Calculated properties

HSE run on Tl₂ZnSnSe₄ (I4̄2m, No. 121), (100) face, thickness t = 12.0 Å finished: specific surface energy = 0.1 J/m²
SOGGA run on Ti₂Pt₃Zn (C2/m, No. 12), (100) face, thickness t = 4.1 Å (remark: doubtful: it includes the strain energy of another functional's geometry) finished: specific surface energy = 2.2 J/m²
PET-OMat-S (machine-learned potential) run on Pd₂Ge₃ (Pnma, No. 62), (001) face, thickness t = 12.6 Å finished: specific surface energy = 0.9 J/m²
MACE-MPA-0 (machine-learned potential) run on Co2MoSi3 (R3m), (11-20) surface, 9.5 Å film finished: specific surface energy = 1.8 J/m²
r²SCAN+SOC run on YbRu₂Ge₂ (I4/mmm, No. 139), (100) face, thickness t = 10.5 Å (remark: doubtful: it includes the strain energy of another functional's geometry) finished: specific surface energy = 1.9 J/m²
PET-OMAD-S (machine-learned potential) run on ordered In₀.₈Ga₀.₂As₀.₂Sb₀.₈ (R3m, No. 160), (112̄0) face, thickness t = 4.5 Å finished: specific surface energy = 0.4 J/m²
HISS run on MgZr₂Ti (P4/mmm, No. 123), (110) face, thickness t = 8.5 Å (remark: doubtful: it includes the strain energy of another functional's geometry) finished: specific surface energy = 1.7 J/m²
DFT-LDA run on RbBr₂Cl (Cm, No. 8), (010) face, thickness t = 5.1 Å (remark: doubtful: it includes the strain energy of another functional's geometry) finished: specific surface energy = 0.1 J/m²
GGA-PBEsol run on Ag2HgGeS2Se2 (Fmm2), (110) surface, 11.5 Å film finished: specific surface energy = 0.4 J/m²
SCAN+rVV10 run on In₂GaP₂As (Cm, No. 8), (010) face, thickness t = 4.1 Å (remark: doubtful: it includes the strain energy of another functional's geometry) finished: specific surface energy = 0.6 J/m²
PBEsol+D3(BJ) run on ordered Ga₀.₂Al₀.₈As₀.₂Sb₀.₈ (R3m, No. 160), (112̄0) face, thickness t = 6.4 Å (remark: doubtful: it includes the strain energy of another functional's geometry) finished: specific surface energy = 0.9 J/m²
GGA-PBEsol run on V4Pd (Fmmm), (100) surface, 9.2 Å film finished: specific surface energy = 2.6 J/m²
DFT-LDA run on PtBiSb (P2₁3, No. 198), (001) face, thickness t = 13.2 Å (remark: doubtful: it includes the strain energy of another functional's geometry) finished: specific surface energy = 0.9 J/m²
r²SCAN run on Cd₃O₂S (Cc, No. 9), (010) face, thickness t = 11.3 Å finished: specific surface energy = 0.6 J/m²
r²SCAN+D3(BJ)-ATM run on Ti3Ru2 (P4/mmm), (110) surface, 8.6 Å film (remark: doubtful: it includes the strain energy of another functional's geometry) finished: specific surface energy = 2.7 J/m²
HSE run on YFe₄Ge₂ (P4₂/mnm, No. 136), (100) face, thickness t = 3.6 Å (remark: doubtful: it includes the strain energy of another functional's geometry) finished: specific surface energy = 1.6 J/m²
r²SCAN run on TaPtZn₂ (P4mm, No. 99), (110) face, thickness t = 6.0 Å finished: specific surface energy = 1.8 J/m²
PET-OMAD-S (machine-learned potential) run on MgCu₂SiS₄ (I4̄2m, No. 121), (100) face, thickness t = 13.4 Å finished: specific surface energy = 1.0 J/m²
HSE run on Ca5Pd2 (C2/c), (001) surface, 7.6 Å film (remark: doubtful: it includes the strain energy of another functional's geometry) finished: specific surface energy = 0.7 J/m²
MEAM (force field) run on Ni₅Cu (P4/mmm, No. 123), (110) face, thickness t = 5.2 Å finished: specific surface energy = 1.8 J/m²
GGA-PBEsol run on Rb₂Cu₂ZrS₄ (C2/m, No. 12), (010) face, thickness t = 5.7 Å finished: specific surface energy = 0.6 J/m²
GGA-PBEsol run on AgGaTe₂ (P2₁/c, No. 14), (010) face, thickness t = 4.1 Å finished: specific surface energy = 0.3 J/m²
r²SCAN run on ordered Cs₀.₅K₀.₅PtO₂ (Amm2, No. 38), (010) face, thickness t = 10.2 Å finished: specific surface energy = 0.1 J/m²
SG4 run on ordered In₀.₅Al₀.₅As₀.₅Sb₀.₅ (Pmn2₁, No. 31), (100) face, thickness t = 15.1 Å (remark: doubtful: it includes the strain energy of another functional's geometry) finished: specific surface energy = 0.5 J/m²